{"formula": "hexagonal lanthanum sesquioxide", "case": "aluminum-zirconium pair (AlLa–ZrLa), charge state -1", "xc": "DFT (r2SCAN)", "atoms-in-molecules (AIM) charge of one oxygen atom 1.3 Å from the defect's center [e]": -1.51, "atoms-in-molecules (AIM) charge of one oxygen atom 1.4 Å from the defect's center [e]": -1.53, "O Bader charge averaged over 2 atoms located 2.7 Å from the center of the defect [e]": -1.38, "O Bader charge averaged over 2 atoms located 2.9 Å from the center of the defect [e]": -1.53, "La Bader charge averaged over 2 atoms located 3.3 Å from the center of the defect [e]": 2.00, "La Bader charge averaged over 2 atoms located 3.4 Å from the center of the defect [e]": 2.09}
{"formula": "HfZrO4", "sg": "Pc", "case": "La on Hf's site next to Si on Hf's site, polar orthorhombic phase, Hf and Zr in alternate (001) planes, charge 0, spin 1/2, about C1 symmetry, nucleus: Zr with 7 O at 2.05 to 2.26 Å, 2.26 Å from the atom with the most spin", "xc": "r2SCAN on HSE06 geometries", "remark": "a lower, rearranged state exists; the isotropic part is numerically unsure by about 3 MHz; the isotropic part lacks core polarization; in a test radical the isotropic part was over 25% off the all-electron value", "a_iso(⁹¹Zr) [MHz]": 9.30}
{"formula": "amorphous InGaZnO4 loaded with 3.4 nm⁻² HF, starting from the bare surface", "case": "recoil ejection of InF from the surface, single trajectory, recoil energy 13.99 eV, whole InF group kicked along the outward surface normal, 4 In–O bonds to the surface, group's In atom 1.92 Å below the topmost atom, 1.16 nm² cell, 0 K", "xc": "r2SCAN molecular dynamics", "remark": "a learned potential made the glass", "net potential-energy increase ΔE_p after 119.8 fs [eV]": 9.53, "net potential-energy increase ΔE_p after 157.3 fs [eV]": 10.38, "net potential-energy increase ΔE_p after 196.3 fs [eV]": 10.67}
{"formula": "germanium (100) surface in the 2×1 reconstruction with one fluorine atom at each end of every dimer", "case": "etch step (*Ge)2(*GeF)GeF + H2O(g) → (*Ge)2(*GeF)Ge(OH) + HF(g) (H2O replacing F), computational cell spanning 1.28 nm² in the surface plane", "xc": "r2SCAN+rVV10", "remark": "this method missed its lab check on barriers", "intrinsic activation barrier (referenced to the adsorbed reactants) [eV]": 0.68, "E_TS (relative to separated reactants) [eV]": -0.08, "reverse activation barrier with respect to the adsorbed final state [eV]": 0.44, "ΔE_overall (maximum of later-state minus earlier-state energy, incl. desorption) [eV]": 0.90}
{"formula": "amorphous indium zinc oxide with an atomic In:Zn ratio of 1:5", "case": "O atom (bonded to 4 Zn; 2.55 Å from the defect) at an O vacancy with one H 2.7 Å away (charge -1; as H on metal; the missing O was bonded to 4 Zn; the metals nearest to the vacant site are Zn at 1.6 Å, Zn at 1.7 Å, Zn at 1.7 Å, Zn at 2.8 Å and Zn at 3.1 Å)", "xc": "LAK on r2SCAN geometries", "remark": "such values missed their lab check; a learned potential made the glass; metals trap two of the electrons, and in HSE06 such forms are almost never as stable as charge +1", "C_Q(¹⁷O) [MHz]": 2.28}
{"formula": "bare W(110) surface", "case": "C atom (bonded to 2 H and 2 C) of intact adsorbed Si(nPr)Cl3, areal coverage of 0.88 per square nanometer", "xc": "RPBE ΔSCF on r2SCAN+rVV10 geometries", "remark": "its lab check passed, but had no case like this; at best metastable, as a reacted form is lower", "C 1s core-level binding energy relative to E_F (calibrated against one experimental peak) [eV]": 285.23}
{"formula": "Mg/Zr co-doped zinc-blende Al0.75Sc0.25N (4.17% Mg and 4.17% Zr, as fractions of cation sites)", "case": "stress-free, Al32Sc12Zr2Mg2N48 SQS supercell, one configuration", "xc": "HSE06 on r2SCAN+rVV10 geometries", "remark": "not checked against measurements", "total energy relative to the wurtzite structure [meV per formula unit]": 120.3}
{"formula": "Ti(N(CH3)2)2Cl2 adsorbed on Si-terminated C54-TiSi2(111) precovered with 13.9 H per nm²", "case": "1.36 nm² of surface per periodic cell", "xc": "rev-vdW-DF2", "remark": "the surface itself rearranges; may include a further rebuilding of the surface", "net Bader charge of the adsorbate [e]": -0.01, "work function change upon adsorption, ΔΦ [eV]": 0.23, "largest harmonic frequency of the adsorbed species [cm⁻¹]": 3015}
{"formula": "C out-diffusion at the Mo(100) surface", "case": "1.3 × 10¹⁴ C atoms/cm², migration from the most favorable site 2.15–4.3 Å deep to the most favorable one no deeper than 2.15 Å", "xc": "rev-vdW-DF2", "remark": "this method missed its lab check", "overall barrier height excluding zero-point energy [eV]": 1.44, "barrier zero-point correction ΔZPE [eV]": -0.04, "preexponential factor A at 300 °C [s⁻¹]": 8.8e+12}
{"formula": "β-Si3N4(0001) with 6.0 NH2 and 6.0 NH per nm²", "case": "etch step (*N)2(*NH)TiF + HF(g) + H2O(g) → (*N)2TiF2···*NH2 + H2O(g) (HF adding across the Ti-N back bond (to *NH), with H2O as the proton's relay; Ti in place of the reacting Si atom), 1.50 nm² cell", "xc": "transition-state theory on HSE06-D3(BJ)//r2SCAN+rVV10 with a CCSD(T) cluster correction", "remark": "r2SCAN+rVV10 missed its lab check on barriers; a lower path may exist", "log10 of the elementary-step rate constant in s⁻¹ from the adsorbed state at T = 25 °C": -5.6, "log10 of the elementary-step rate constant in s⁻¹ from the adsorbed state at T = 250 °C": 2.4, "log10 of the elementary-step rate constant in s⁻¹ from the adsorbed state at T = 600 °C": 6.7}
{"formula": "gas-phase oxidative addition of H2S to PtCl2(CO) to form PtH(SH)Cl2(CO)", "xc": "transition-state theory with Eckart tunneling on CCSD(T)//ωB97X-D3(BJ)", "remark": "the same calculation in ωB97M-V missed its lab check on rates; overstated, as the saddle lies below the reactants; may be far slower at low pressure; the pair may be trapped as a complex; its basis overbinds saddles with such heavy atoms, so the barrier is probably too low", "log10(k_∞/cm³ molecule⁻¹ s⁻¹) at 100 °C": -10.4, "log10(k_∞/cm³ molecule⁻¹ s⁻¹) at 200 °C": -11.0, "log10(k_∞/cm³ molecule⁻¹ s⁻¹) at 300 °C": -11.4, "log10(k_∞/cm³ molecule⁻¹ s⁻¹) at 400 °C": -11.6}
{"formula": "Al/Ru-terminated RuAl(110): Al(Me-amd)(CH3)* -> Al(CH3)* + Me-amd*", "case": "Me-amd: N,N'-dimethylacetamidinate", "xc": "optB88-vdW//rev-vdW-DF2", "remark": "this method puts whole depositions too far uphill", "reaction energy with each species adsorbed separately [eV]": 0.01}
{"formula": "the aqueous cleavage of the Si-H bond of Si(GeH3)3-H (a cluster model of SiGe) by HF with H3O⁺", "case": "3 further explicit waters, etchant at 1 mol/L, its parts already together, direct path with no adduct", "xc": "ωB97M-V/SMD//B3LYP-D4", "remark": "this method missed its lab check", "relative Gibbs energy of the pre-reactive complex (25 °C, separated reactants as zero) [kJ mol⁻¹]": 30.6, "ΔG(separated reactants → TS) at 25 °C for Si–H rupture accompanied by Si–F formation and 3 H transfers [kJ mol⁻¹]": 108.8, "Gibbs energy ΔG of the post-reactive complex relative to the reactants at infinite separation (25 °C) [kJ mol⁻¹]": -33.7}
{"formula": "rutile GeO2", "sg": "P42/mnm", "case": "Ag on Ge's site, charge 0, spin 1/2, about D2h symmetry, nucleus: Ge with 6 O at 1.86 to 1.92 Å, 2.92 Å from the atom with the most spin, mean of 2 alike", "xc": "r2SCAN on HSE06 geometries", "⁷³Ge quadrupolar coupling constant [MHz]": -20.6, "∫(ρ↑ − ρ↓) dV over the atom's Voronoi cell [electrons]": 0.000}
{"formula": "cubic columbium", "sg": "Im-3m", "case": "freestanding 1.17-nm-thick (110)-oriented thin film, 5 atomic layers thick, top surface covered by an ordered hydrogen overlayer at 6.4 atoms nm⁻²", "xc": "PBEsol on rescaled r2SCAN geometries", "DOS(E_F) normalised by the number of atoms in the conductor [states/(eV atom)]": 1.17}
{"formula": "isolated Co atom dissolved in a-SiOC (9% C, no H)", "case": "q = +2 e, Fermi level in mid-gap, arithmetic mean over the global-minimum sites of the cells", "xc": "DFT (r2SCAN)", "remark": "not checked against measurements; the glass is a bond-switching model", "E_sol (ref. bulk Co) [eV]": 3.91, "solution energy relative to a free cobalt atom [eV]": -0.72}